First-principles data

TASK predicts that Li substituting for Ni (LiNi) (6-fold site) in Mo3Ni2O8 in P63mc (1-in-4 replacement) has a total spin magnetic moment of the cell of 7.004 Bohr magnetons.
DD-r2SCANH predicts that Sb substituting for Ga (SbGa) (site 1 of 2) in hexagonal Ga2S3 in P61 (1-in-12 replacement) has a calculated maximum gap around the Fermi energy of 3.176 eV and a calculated HOMO-LUMO gap of 3.176 eV. Experimentally, undoped Ga2S3 (Cc) has a band gap of 3.2 eV.
MACE-MPA-0 (machine-learned potential) predicts that Ag3CoZn4 in P4/mmm (remark: without LO-TO splitting) has a highest Γ-point phonon frequency of 189 cm-1.
PBEsol gives AuCl2K in C2/m a static dielectric constant ε0 of 3.8.
r2SCAN gives the (001) surface of V4AgS8 in I-4m2 (9.6 Å film) a density of states within about 0.2 eV of the Fermi energy of 0.473 states/eV per atom, a degree of spin polarisation around EF of 73.62 % and a largest on-site spin moment of 1.532 Bohr magnetons.
optB86b-vdW gives a neutral H vacancy (VH) (9-fold site) in BaH4Ti in R-3m (42-site supercell) (remark: doubtful: the cells may differ in a second way, such as a distortion that only some of them made, so their differences needn't come from the stated change) a density of states within about 0.4 eV of the Fermi energy of 0.350 states/eV per atom.
HISS gives a Nb2Rh(101) slab in I4/mcm (4.0 Å thick) an electron work function of 4.12 eV.
MACE-MPA-0 (machine-learned potential) predicts that the (100) surface of CaO3 in Aea2 (11.3 Å film) has a surface formation energy of 0.49 J/m².